Relaxed structures from a DFT study of these cases:
- bis(ethylcyclopentadienyl)ruthenium adsorbed on a full inhibitor layer of phenylphosphonic acid (bound by PhPO3H2 → PC6H6O3* + ½ H2; 4.5 per nm²) on bare TiN(100)
- the reaction Ru(EtCp)2 → C14H17Ru* + H* (by C-H scission, on the surface's metal atoms; Ru(EtCp)2 = bis(ethylcyclopentadienyl)ruthenium) at a full inhibitor layer of phenylphosphonic acid (bound by PhPO3H2 → PC6H6O3* + ½ H2; 4.5 per nm²) on bare TiN(100)
- the reaction [C6H5O3P]H* + Ru(EtCp)2 → [C6H5O3P]Ru(EtCp)* + EtCpH (Ru(EtCp)2 = bis(ethylcyclopentadienyl)ruthenium) at a full inhibitor layer of phenylphosphonic acid (bound by PhPO3H2 → PC6H6O3* + ½ H2; 4.5 per nm²) on bare TiN(100)
- bis(ethylcyclopentadienyl)ruthenium adsorbed on a full inhibitor layer of phenylphosphonic acid (bound by PhPO3H2 → PC6H6O3* + ½ H2; 4.5 per nm²), less one molecule per cell, on bare TiN(100)
- the reaction [C6H5O3P]H* + Ru(EtCp)2 → [C6H5O3P]Ru(EtCp)* + EtCpH (Ru(EtCp)2 = bis(ethylcyclopentadienyl)ruthenium) at a full inhibitor layer of phenylphosphonic acid (bound by PhPO3H2 → PC6H6O3* + ½ H2; 4.5 per nm²), less one molecule per cell, on bare TiN(100)

They can include metastable forms and reference structures, such as a clean host or a free molecule. Learned potentials proposed many of the starting structures, and made any amorphous part.

A slab (C42H42N80O21P7Ti80), relaxed in r2SCAN+rVV10 with the first 80 atoms held:
272
Lattice="13.3585 0 0 0 13.3585 0 0 0 27.5" pbc="T T F"
N 0 0 6
N 6.679 0 6
Ti 4.676 0.668 6
Ti 11.355 0.668 6
N 2.672 1.336 6
N 9.351 1.336 6
Ti 0.668 2.004 6
Ti 7.347 2.004 6
N 5.343 2.672 6
N 12.023 2.672 6
Ti 3.34 3.34 6
Ti 10.019 3.34 6
N 1.336 4.008 6
N 8.015 4.008 6
Ti 6.011 4.676 6
Ti 12.691 4.676 6
N 4.008 5.343 6
N 10.687 5.343 6
Ti 2.004 6.011 6
Ti 8.683 6.011 6
N 0 6.679 6
N 6.679 6.679 6
Ti 4.676 7.347 6
Ti 11.355 7.347 6
N 2.672 8.015 6
N 9.351 8.015 6
Ti 0.668 8.683 6
Ti 7.347 8.683 6
N 5.343 9.351 6
N 12.023 9.351 6
Ti 3.34 10.019 6
Ti 10.019 10.019 6
N 1.336 10.687 6
N 8.015 10.687 6
Ti 6.011 11.355 6
Ti 12.691 11.355 6
N 4.008 12.023 6
N 10.687 12.023 6
Ti 2.004 12.691 6
Ti 8.683 12.691 6
Ti 0 0 8.112
Ti 6.679 0 8.112
N 4.676 0.668 8.112
N 11.355 0.668 8.112
Ti 2.672 1.336 8.112
Ti 9.351 1.336 8.112
N 0.668 2.004 8.112
N 7.347 2.004 8.112
Ti 5.343 2.672 8.112
Ti 12.023 2.672 8.112
N 3.34 3.34 8.112
N 10.019 3.34 8.112
Ti 1.336 4.008 8.112
Ti 8.015 4.008 8.112
N 6.011 4.676 8.112
N 12.691 4.676 8.112
Ti 4.008 5.343 8.112
Ti 10.687 5.343 8.112
N 2.004 6.011 8.112
N 8.683 6.011 8.112
Ti 0 6.679 8.112
Ti 6.679 6.679 8.112
N 4.676 7.347 8.112
N 11.355 7.347 8.112
Ti 2.672 8.015 8.112
Ti 9.351 8.015 8.112
N 0.668 8.683 8.112
N 7.347 8.683 8.112
Ti 5.343 9.351 8.112
Ti 12.023 9.351 8.112
N 3.34 10.019 8.112
N 10.019 10.019 8.112
Ti 1.336 10.687 8.112
Ti 8.015 10.687 8.112
N 6.011 11.355 8.112
N 12.691 11.355 8.112
Ti 4.008 12.023 8.112
Ti 10.687 12.023 8.112
N 2.004 12.691 8.112
N 8.683 12.691 8.112
N 6.678 0.002 10.241
Ti 4.681 0.677 10.229
Ti 11.384 0.679 10.219
N 9.355 1.338 10.24
Ti 0.67 2.012 10.231
Ti 7.334 2.007 10.221
Ti 3.337 3.324 10.225
Ti 10.016 3.364 10.228
Ti 6.024 4.66 10.224
Ti 12.69 4.668 10.227
N 4.006 5.34 10.238
Ti 1.979 6.001 10.219
Ti 8.679 6.027 10.242
N 6.681 6.679 10.243
Ti 4.696 7.346 10.22
N 2.672 8.012 10.236
Ti 0.654 8.691 10.221
Ti 7.366 8.686 10.223
N 5.343 9.356 10.244
Ti 3.316 10.03 10.229
Ti 10.018 9.995 10.228
N 8.024 10.685 10.246
Ti 12.715 11.338 10.234
Ti 6.034 11.358 10.211
N 4.007 12.027 10.242
N 10.693 12.02 10.243
Ti 1.984 12.707 10.23
Ti 8.666 12.681 10.208
N 0 0.001 10.254
N 2.671 1.334 10.263
N 5.34 2.67 10.256
N 12.021 2.675 10.253
N 1.337 4.006 10.261
N 8.017 4.012 10.255
N 10.684 5.347 10.271
N 13.352 6.679 10.256
Ti 11.348 7.335 10.251
N 9.354 8.011 10.28
N 12.018 9.344 10.259
N 1.339 10.69 10.264
Ti 9.351 1.341 12.225
Ti 4.007 5.34 12.224
Ti 2.683 8.021 12.217
Ti 5.348 9.355 12.241
Ti 4.009 12.025 12.23
Ti 10.69 12.022 12.224
N 4.663 0.65 12.316
N 11.343 0.659 12.334
N 0.658 1.998 12.313
N 7.367 2.008 12.299
N 9.994 3.33 12.296
N 3.36 3.351 12.306
Ti 7.981 4.021 12.348
N 5.984 4.665 12.301
N 12.701 4.681 12.293
N 2.023 6.018 12.343
N 8.682 6.019 12.326
Ti 6.656 6.675 12.328
N 11.331 7.33 12.342
N 0.695 8.69 12.29
N 7.324 8.689 12.283
N 10.038 10.028 12.309
N 6.002 11.348 12.319
N 12.675 11.346 12.318
N 2.026 12.699 12.307
N 8.707 12.702 12.32
Ti 13.354 0.001 12.36
Ti 2.665 1.36 12.374
Ti 5.352 2.628 12.354
Ti 12.031 2.656 12.374
Ti 1.339 4.022 12.396
Ti 10.67 5.338 12.388
Ti 0.025 6.654 12.365
N 4.662 7.353 12.359
Ti 9.32 8.037 12.441
Ti 12.024 9.322 12.354
N 3.349 10.018 12.38
Ti 1.346 10.692 12.402
Ti 8.023 10.73 12.369
Ti 6.702 13.333 12.353
O 6.702 0.058 14.338
O 11.93 2.783 14.355
O 1.417 3.867 14.402
O 6.646 6.51 14.412
O 0.044 6.821 14.365
O 12.156 9.049 14.443
O 8.141 10.706 14.375
O 1.217 10.929 14.439
O 0.091 13.231 14.426
O 2.611 1.635 14.481
O 5.486 2.297 14.5
O 7.738 4.232 14.455
O 10.719 5.019 14.501
O 9.012 8.319 14.475
H 6.524 7.915 14.952
H 8.803 3.357 15.068
H 5.379 3.61 15.138
P 10.953 3.633 15.14
O 6.584 8.903 15.138
P 8.097 9.371 15.097
H 12.172 10.365 15.083
H 3.667 0.754 15.154
P 5.815 0.952 15.17
P 6.822 5.212 15.192
P 12.641 7.813 15.217
P 0.31 11.907 15.166
H 0.218 1.204 15.31
P 1.777 2.67 15.263
O 9.623 2.808 15.273
H 2.115 8.116 15.333
O 5.413 4.589 15.432
H 11.112 6.319 15.393
O 12.242 11.318 15.438
O 4.461 0.23 15.5
O 0.572 1.922 15.905
O 11.425 7.123 15.907
H 2.81 5.3 15.969
H 9.188 6.603 16.009
H 8.298 13.237 16.135
H 13.261 4.999 16.242
H 2.994 11.708 16.24
C 1.733 8.359 16.319
H 10.491 10.362 16.369
C 0.357 8.31 16.554
C 6.655 1.129 16.737
C 2.536 3.32 16.751
C 11.52 3.87 16.818
C 2.893 4.665 16.842
C 7.487 5.572 16.809
C 8.511 9.655 16.818
C 0.985 12.224 16.793
C 7.857 0.446 16.947
C 8.707 6.243 16.906
C 2.343 12.039 17.039
C 12.68 4.605 17.07
H 3.671 8.751 17.143
C 9.772 10.151 17.148
C 2.605 8.705 17.339
H 5.13 2.359 17.623
H 6.6 9.037 17.575
H 12.448 12.806 17.631
H 9.881 2.782 17.684
H 2.276 1.477 17.825
C 6.069 1.841 17.782
C 13.221 8.614 17.821
C 7.58 9.42 17.831
C 0.144 12.648 17.827
C 2.59 2.511 17.888
C 10.787 3.343 17.881
H 5.878 4.652 17.892
C 6.826 5.166 17.968
H 12.155 8.562 18.009
C 3.321 5.187 18.056
H 3.593 6.234 18.123
C 9.275 6.481 18.148
C 8.456 0.477 18.199
H 10.23 6.988 18.205
C 2.859 12.273 18.309
C 13.09 4.825 18.376
H 9.381 13.294 18.362
C 10.104 10.396 18.474
H 3.922 12.149 18.484
H 0.629 5.401 18.566
C 2.106 9.005 18.603
H 11.089 10.782 18.717
C 0.738 8.963 18.842
C 6.675 1.872 19.03
C 3.012 3.037 19.1
C 0.659 12.864 19.096
C 7.866 1.187 19.24
C 11.212 3.55 19.187
C 3.381 4.376 19.184
C 7.39 5.425 19.211
C 7.914 9.666 19.156
C 8.617 6.072 19.301
C 2.017 12.67 19.339
C 12.358 4.295 19.435
H 2.786 9.285 19.399
C 9.175 10.148 19.481
H 6.213 2.43 19.837
H 0.351 9.202 19.826
H 7.187 9.475 19.937
H 0.004 13.193 19.894
H 3.045 2.402 19.978
H 10.634 3.142 20.009
H 3.703 4.793 20.132
H 6.872 5.11 20.111
H 8.335 1.203 20.218
H 9.063 6.26 20.272
H 2.419 12.842 20.332
H 12.687 4.465 20.455
H 9.433 10.336 20.517

A slab (C56H60N80O21P7RuTi80), relaxed in r2SCAN+rVV10 with the first 80 atoms held:
305
Lattice="13.3585 0 0 0 13.3585 0 0 0 32.5" pbc="T T F"
N 0 0 6
N 6.679 0 6
Ti 4.676 0.668 6
Ti 11.355 0.668 6
N 2.672 1.336 6
N 9.351 1.336 6
Ti 0.668 2.004 6
Ti 7.347 2.004 6
N 5.343 2.672 6
N 12.023 2.672 6
Ti 3.34 3.34 6
Ti 10.019 3.34 6
N 1.336 4.008 6
N 8.015 4.008 6
Ti 6.011 4.676 6
Ti 12.691 4.676 6
N 4.008 5.343 6
N 10.687 5.343 6
Ti 2.004 6.011 6
Ti 8.683 6.011 6
N 0 6.679 6
N 6.679 6.679 6
Ti 4.676 7.347 6
Ti 11.355 7.347 6
N 2.672 8.015 6
N 9.351 8.015 6
Ti 0.668 8.683 6
Ti 7.347 8.683 6
N 5.343 9.351 6
N 12.023 9.351 6
Ti 3.34 10.019 6
Ti 10.019 10.019 6
N 1.336 10.687 6
N 8.015 10.687 6
Ti 6.011 11.355 6
Ti 12.691 11.355 6
N 4.008 12.023 6
N 10.687 12.023 6
Ti 2.004 12.691 6
Ti 8.683 12.691 6
Ti 0 0 8.112
Ti 6.679 0 8.112
N 4.676 0.668 8.112
N 11.355 0.668 8.112
Ti 2.672 1.336 8.112
Ti 9.351 1.336 8.112
N 0.668 2.004 8.112
N 7.347 2.004 8.112
Ti 5.343 2.672 8.112
Ti 12.023 2.672 8.112
N 3.34 3.34 8.112
N 10.019 3.34 8.112
Ti 1.336 4.008 8.112
Ti 8.015 4.008 8.112
N 6.011 4.676 8.112
N 12.691 4.676 8.112
Ti 4.008 5.343 8.112
Ti 10.687 5.343 8.112
N 2.004 6.011 8.112
N 8.683 6.011 8.112
Ti 0 6.679 8.112
Ti 6.679 6.679 8.112
N 4.676 7.347 8.112
N 11.355 7.347 8.112
Ti 2.672 8.015 8.112
Ti 9.351 8.015 8.112
N 0.668 8.683 8.112
N 7.347 8.683 8.112
Ti 5.343 9.351 8.112
Ti 12.023 9.351 8.112
N 3.34 10.019 8.112
N 10.019 10.019 8.112
Ti 1.336 10.687 8.112
Ti 8.015 10.687 8.112
N 6.011 11.355 8.112
N 12.691 11.355 8.112
Ti 4.008 12.023 8.112
Ti 10.687 12.023 8.112
N 2.004 12.691 8.112
N 8.683 12.691 8.112
N 6.68 0.002 10.25
Ti 4.685 0.673 10.227
Ti 11.387 0.674 10.231
N 9.358 1.339 10.239
Ti 0.664 2.007 10.236
Ti 7.336 2.009 10.217
N 5.339 2.669 10.245
Ti 3.333 3.32 10.216
Ti 10.019 3.362 10.228
N 8.018 4.012 10.247
Ti 6.022 4.658 10.213
Ti 12.688 4.664 10.222
N 4.006 5.343 10.233
Ti 1.98 5.999 10.209
Ti 8.679 6.026 10.242
N 6.682 6.677 10.238
N 13.353 6.678 10.244
Ti 11.354 7.342 10.245
Ti 4.703 7.359 10.225
N 2.674 8.013 10.234
Ti 0.651 8.696 10.219
Ti 7.354 8.695 10.215
Ti 3.331 10.027 10.235
Ti 10.024 10.002 10.242
N 8.025 10.691 10.245
Ti 12.71 11.337 10.232
Ti 6.026 11.351 10.224
N 4.007 12.026 10.249
N 10.693 12.022 10.247
Ti 1.981 12.702 10.233
Ti 8.666 12.685 10.214
N 2.669 1.331 10.256
N 12.02 2.672 10.258
N 1.335 4.002 10.258
N 10.683 5.351 10.268
N 9.351 8.017 10.285
N 12.016 9.345 10.276
N 5.343 9.358 10.251
N 1.343 10.688 10.263
N 0 13.355 10.269
Ti 9.349 1.34 12.222
Ti 4.002 5.34 12.212
Ti 2.688 8.015 12.214
N 7.346 8.686 12.239
Ti 4.016 12.029 12.245
Ti 10.689 12.011 12.234
N 4.671 0.657 12.297
N 0.654 1.991 12.323
N 7.365 2.013 12.295
Ti 5.344 2.64 12.335
N 9.993 3.338 12.307
N 3.355 3.352 12.294
Ti 7.99 4.018 12.329
N 5.981 4.662 12.291
N 12.701 4.678 12.276
N 2.025 6.012 12.33
N 8.68 6.024 12.334
Ti 0.028 6.639 12.344
Ti 6.662 6.649 12.315
N 11.326 7.336 12.318
N 0.701 8.679 12.276
Ti 5.367 9.343 12.308
N 12.672 11.341 12.313
N 5.996 11.368 12.315
N 2.027 12.697 12.313
N 8.707 12.709 12.342
N 11.345 0.66 12.363
Ti 2.658 1.361 12.35
Ti 12.029 2.665 12.379
Ti 1.343 4.019 12.391
Ti 10.665 5.358 12.38
N 4.666 7.343 12.356
Ti 9.296 8.054 12.382
Ti 12.026 9.324 12.426
N 3.354 10.014 12.382
N 10.025 10.029 12.366
Ti 1.347 10.684 12.407
Ti 8.02 10.754 12.352
Ti 0 13.343 12.395
Ti 6.708 13.354 12.365
O 0.001 6.707 14.305
O 6.784 0.19 14.436
O 5.37 2.307 14.448
O 11.934 2.864 14.37
O 1.43 3.853 14.408
O 7.748 4.232 14.414
O 6.584 6.486 14.421
O 12.265 9.014 14.402
O 1.207 10.85 14.38
O 7.807 10.788 14.38
O 2.603 1.62 14.457
O 10.772 5.136 14.485
O 6.02 9.004 14.542
O 0.119 13.123 14.482
H 5.998 8.01 14.609
O 8.568 8.4 14.747
H 2.16 8.487 14.739
H 10.948 0.525 14.967
H 3.565 0.607 14.973
H 8.851 3.535 15.03
P 7.538 9.452 15.029
O 4.394 0.043 15.144
P 5.672 0.953 15.115
H 5.396 3.575 15.147
H 0.295 1.058 15.242
P 11.01 3.771 15.151
P 6.844 5.199 15.185
P 12.78 7.816 15.168
P 1.763 2.637 15.251
P 0.438 11.822 15.272
O 9.657 3.016 15.374
O 5.481 4.53 15.513
H 11.223 6.446 15.536
H 3.17 11.102 15.73
O 0.553 1.849 15.826
C 2.036 8.344 15.808
H 8.676 12.74 15.827
H 3.127 5.12 15.939
H 9.247 6.597 15.92
O 12.545 11.224 15.886
C 10.656 0.381 15.997
O 11.612 7.213 16.034
H 0.126 4.93 16.176
H 4.125 8.577 16.225
C 0.753 8.14 16.328
H 8.003 2.101 16.497
H 7.107 11.889 16.499
C 9.454 13.122 16.472
C 3.139 8.401 16.642
C 2.792 11.498 16.662
C 1.524 12.071 16.699
C 6.041 1.275 16.842
C 2.477 3.253 16.777
C 11.628 4.046 16.809
C 3.054 4.519 16.835
C 7.592 5.54 16.773
C 8.795 6.248 16.834
C 7.149 9.764 16.768
C 12.869 4.645 17.023
C 11.432 0.717 17.13
H 12.403 1.188 17.113
Ru 11.105 11.975 17.138
C 7.245 1.863 17.232
C 7.007 11.08 17.209
H 6.912 7.701 17.327
H 11.772 9.403 17.357
H 4.155 0.505 17.514
H 9.865 3.263 17.722
C 0.605 7.976 17.7
C 6.879 8.726 17.662
C 5.086 0.966 17.81
H 4.503 10.879 17.768
C 3.545 11.371 17.819
H 1.807 1.565 17.925
C 10.833 3.706 17.903
H 6.034 4.59 17.908
H 9.305 10.1 17.85
C 1.05 12.55 17.925
C 9.477 13.147 17.904
C 2.299 2.527 17.959
C 3.518 5.014 18.047
C 6.958 5.152 17.954
C 2.969 8.285 18.018
H 0.047 12.954 17.991
H 3.993 5.985 18.075
C 9.347 6.582 18.062
H 10.274 7.141 18.091
H 12.988 7.737 18.101
C 11.484 10.053 18.169
C 10.727 0.332 18.331
C 13.309 4.879 18.317
C 10.155 10.395 18.449
H 0.921 5.328 18.474
C 1.705 8.071 18.545
C 6.713 11.347 18.541
C 7.485 2.119 18.575
H 8.71 12.764 18.552
H 3.829 8.366 18.673
H 8.417 2.576 18.874
H 6.598 12.373 18.866
C 6.571 8.995 18.99
C 3.066 11.845 19.03
C 1.817 12.456 19.078
C 5.336 1.22 19.152
C 2.716 3.047 19.173
C 11.271 3.953 19.196
C 3.35 4.284 19.217
C 7.515 5.489 19.182
C 8.704 6.208 19.236
C 12.514 4.536 19.404
C 6.517 10.307 19.44
C 6.538 1.796 19.538
C 12.257 10.104 19.471
H 13.166 10.715 19.452
H 1.573 7.954 19.616
C 11.246 0.542 19.725
H 11.937 1.391 19.7
H 6.386 8.17 19.668
H 12.599 9.093 19.73
H 4.587 0.96 19.89
C 10.049 10.707 19.876
H 3.661 11.732 19.931
H 10.636 3.703 20.039
H 1.423 12.835 20.017
H 11.835 13.027 20.021
H 2.55 2.483 20.084
H 7.016 5.185 20.096
H 3.697 4.687 20.162
H 9.132 6.481 20.194
H 12.867 4.725 20.413
H 9.129 11.006 20.362
H 9.576 1.669 20.54
H 6.293 10.52 20.48
C 11.244 10.57 20.479
H 6.74 1.993 20.585
C 10.167 0.783 20.773
H 9.482 13.294 20.835
H 10.615 0.924 21.758
C 11.584 10.845 21.904
H 12.278 11.696 21.956
H 13.17 9.373 22.125
H 10.68 11.152 22.437
H 11.572 8.782 22.582
C 12.232 9.651 22.609
H 12.45 9.883 23.653

A slab (C49H50N80O21P7RuTi80), relaxed in r2SCAN+rVV10 with the first 80 atoms held:
288
Lattice="13.3585 0 0 0 13.3585 0 0 0 32.5" pbc="T T F"
N 0 0 6
N 6.679 0 6
Ti 4.676 0.668 6
Ti 11.355 0.668 6
N 2.672 1.336 6
N 9.351 1.336 6
Ti 0.668 2.004 6
Ti 7.347 2.004 6
N 5.343 2.672 6
N 12.023 2.672 6
Ti 3.34 3.34 6
Ti 10.019 3.34 6
N 1.336 4.008 6
N 8.015 4.008 6
Ti 6.011 4.676 6
Ti 12.691 4.676 6
N 4.008 5.343 6
N 10.687 5.343 6
Ti 2.004 6.011 6
Ti 8.683 6.011 6
N 0 6.679 6
N 6.679 6.679 6
Ti 4.676 7.347 6
Ti 11.355 7.347 6
N 2.672 8.015 6
N 9.351 8.015 6
Ti 0.668 8.683 6
Ti 7.347 8.683 6
N 5.343 9.351 6
N 12.023 9.351 6
Ti 3.34 10.019 6
Ti 10.019 10.019 6
N 1.336 10.687 6
N 8.015 10.687 6
Ti 6.011 11.355 6
Ti 12.691 11.355 6
N 4.008 12.023 6
N 10.687 12.023 6
Ti 2.004 12.691 6
Ti 8.683 12.691 6
Ti 0 0 8.112
Ti 6.679 0 8.112
N 4.676 0.668 8.112
N 11.355 0.668 8.112
Ti 2.672 1.336 8.112
Ti 9.351 1.336 8.112
N 0.668 2.004 8.112
N 7.347 2.004 8.112
Ti 5.343 2.672 8.112
Ti 12.023 2.672 8.112
N 3.34 3.34 8.112
N 10.019 3.34 8.112
Ti 1.336 4.008 8.112
Ti 8.015 4.008 8.112
N 6.011 4.676 8.112
N 12.691 4.676 8.112
Ti 4.008 5.343 8.112
Ti 10.687 5.343 8.112
N 2.004 6.011 8.112
N 8.683 6.011 8.112
Ti 0 6.679 8.112
Ti 6.679 6.679 8.112
N 4.676 7.347 8.112
N 11.355 7.347 8.112
Ti 2.672 8.015 8.112
Ti 9.351 8.015 8.112
N 0.668 8.683 8.112
N 7.347 8.683 8.112
Ti 5.343 9.351 8.112
Ti 12.023 9.351 8.112
N 3.34 10.019 8.112
N 10.019 10.019 8.112
Ti 1.336 10.687 8.112
Ti 8.015 10.687 8.112
N 6.011 11.355 8.112
N 12.691 11.355 8.112
Ti 4.008 12.023 8.112
Ti 10.687 12.023 8.112
N 2.004 12.691 8.112
N 8.683 12.691 8.112
N 6.678 0.001 10.243
Ti 4.683 0.676 10.228
Ti 11.394 0.674 10.223
N 9.358 1.337 10.234
Ti 0.668 2.006 10.237
Ti 7.333 2.007 10.215
N 5.338 2.67 10.248
Ti 3.332 3.329 10.228
Ti 10.019 3.358 10.222
N 8.017 4.011 10.249
Ti 6.021 4.661 10.217
Ti 12.692 4.675 10.24
N 4.002 5.343 10.242
Ti 1.973 6.008 10.232
Ti 8.68 6.027 10.244
N 6.681 6.676 10.242
Ti 4.698 7.35 10.231
N 2.673 8.012 10.242
Ti 0.646 8.685 10.219
Ti 7.36 8.685 10.214
Ti 3.328 10.023 10.227
Ti 10.02 9.993 10.222
N 8.024 10.688 10.231
Ti 12.716 11.341 10.221
Ti 6.027 11.355 10.217
N 4.007 12.026 10.245
N 10.694 12.022 10.237
Ti 1.985 12.708 10.231
Ti 8.665 12.687 10.201
N 2.672 1.336 10.264
N 12.023 2.674 10.253
N 1.333 4.008 10.261
N 10.684 5.347 10.265
N 13.351 6.681 10.28
Ti 11.354 7.337 10.257
N 9.353 8.011 10.286
N 12.015 9.346 10.262
N 5.345 9.355 10.254
N 1.343 10.687 10.251
N 0.004 13.355 10.272
Ti 9.346 1.338 12.216
Ti 4.008 5.336 12.234
Ti 2.69 8.014 12.227
N 7.339 8.686 12.239
Ti 4.013 12.032 12.236
Ti 10.69 12.032 12.216
N 11.35 0.649 12.349
N 4.67 0.653 12.306
N 0.657 1.985 12.319
N 7.367 2.005 12.294
Ti 5.352 2.624 12.337
N 9.992 3.32 12.288
N 3.353 3.357 12.309
Ti 7.981 4.012 12.336
N 5.987 4.665 12.284
N 12.694 4.688 12.305
N 8.68 6.015 12.335
Ti 6.662 6.658 12.325
N 11.322 7.33 12.338
N 0.686 8.691 12.284
Ti 5.37 9.349 12.285
N 10.021 10.036 12.308
Ti 8.029 10.751 12.323
N 12.675 11.348 12.311
N 6.003 11.359 12.316
N 2.034 12.7 12.304
N 8.709 12.707 12.317
Ti 2.659 1.38 12.365
Ti 12.034 2.625 12.361
Ti 1.32 4.039 12.386
Ti 10.671 5.322 12.359
N 2.012 6.025 12.376
Ti 0.016 6.695 12.429
N 4.67 7.348 12.371
Ti 9.298 8.037 12.438
Ti 11.998 9.363 12.399
N 3.361 10.013 12.361
Ti 1.352 10.663 12.381
Ti 0.021 13.326 12.41
Ti 6.71 13.34 12.355
O 1.328 10.798 14.326
O 8.002 10.77 14.339
O 6.777 0.109 14.397
O 11.91 2.708 14.364
O 1.277 3.856 14.378
O 7.69 4.172 14.431
O 10.708 4.956 14.449
O 11.983 9.17 14.363
O 2.62 1.722 14.516
O 5.433 2.269 14.469
O 6.661 6.494 14.452
O 13.336 7.012 14.493
O 8.791 8.349 14.54
O 0.247 13.101 14.512
O 6.272 9.008 14.733
H 6.221 8.013 14.773
H 3.606 0.678 15.049
H 5.231 3.593 15.029
P 7.826 9.419 14.99
P 5.737 0.919 15.129
H 8.806 3.357 15.089
P 10.97 3.605 15.131
P 6.725 5.137 15.131
H 10.918 6.283 15.119
O 4.407 0.094 15.245
O 5.257 4.602 15.193
P 12.337 7.94 15.179
P 1.734 2.724 15.273
O 9.623 2.822 15.344
P 0.687 11.817 15.265
H 0.353 1.099 15.371
H 2.649 5.421 15.593
O 11.057 7.154 15.603
H 3.252 10.622 15.668
O 0.598 1.886 15.951
O 12.9 11.197 16.025
H 13.063 5.364 16.145
H 9.233 5.919 16.286
H 8.384 1.041 16.407
H 9.672 12.108 16.354
H 1.614 8.378 16.477
C 3.043 11.227 16.542
H 6.891 11.641 16.483
C 1.941 12.08 16.536
H 11.672 0.568 16.564
C 2.735 4.949 16.563
C 2.425 3.591 16.696
C 6.277 1.146 16.826
C 11.605 3.908 16.777
C 7.28 5.217 16.828
C 12.86 8.535 16.785
C 7.788 9.707 16.762
C 12.616 4.847 16.987
C 8.594 5.595 17.097
C 7.629 1.147 17.176
C 0.824 8.69 17.15
C 7.174 10.881 17.204
H 8.665 7.85 17.341
C 10.221 12.357 17.252
H 10.799 8.729 17.402
C 11.26 13.338 17.372
H 4.264 1.202 17.562
H 3.36 6.743 17.557
H 0.831 0.159 17.677
H 10.26 2.523 17.694
H 5.443 4.48 17.664
C 3.112 5.694 17.672
C 8.167 8.741 17.688
C 11.824 8.961 17.657
H 4.674 10.425 17.662
C 3.844 11.118 17.669
C 1.679 12.847 17.672
C 5.31 1.256 17.826
Ru 11.965 11.356 17.828
C 11.07 3.218 17.862
C 6.452 4.808 17.874
C 2.471 3.007 17.961
H 2.181 1.972 18.08
C 13.052 5.115 18.278
C 9.073 5.59 18.398
H 0.458 5.865 18.436
C 1.129 9.31 18.367
C 7.997 1.261 18.512
H 10.097 5.892 18.59
H 2.162 9.489 18.633
C 6.915 11.063 18.557
C 10.046 11.759 18.552
C 11.731 13.316 18.714
H 9.044 1.221 18.788
H 9.353 10.974 18.795
C 3.566 11.87 18.803
C 2.487 12.747 18.798
C 3.167 5.099 18.928
C 12.124 9.473 18.943
H 6.453 11.986 18.887
C 7.881 8.909 19.039
H 12.532 0.568 19.11
C 11.544 3.45 19.146
C 2.844 3.755 19.071
C 5.683 1.393 19.156
C 6.931 4.81 19.177
C 0.129 9.718 19.241
C 12.526 4.411 19.356
C 8.24 5.2 19.441
C 7.029 1.394 19.499
C 7.237 10.065 19.472
C 10.973 12.353 19.464
H 8.157 8.132 19.743
H 11.372 9.482 19.723
H 4.187 11.774 19.686
H 2.266 13.344 19.677
H 3.453 5.687 19.793
H 4.919 1.481 19.921
H 11.118 2.906 19.982
H 6.282 4.489 19.984
H 2.862 3.292 20.052
H 0.397 10.152 20.198
H 12.883 4.615 20.36
H 7.327 1.488 20.538
H 8.616 5.189 20.458
H 7.011 10.2 20.524
C 11.039 12.127 20.937
H 10.812 11.081 21.163
H 12.056 12.316 21.294
H 9.028 12.833 21.328
H 10.263 0.723 21.491
C 10.045 13.027 21.676
H 10.08 12.856 22.753
